Formula; Symmetry; System; Functional; Work function φ [eV]
TiHf₂N; #71; (010) face; r²SCAN+rVV10; 3.53
TmNb2Al4; I4/mmm; (103) surface; r²SCAN+rVV10; 3.85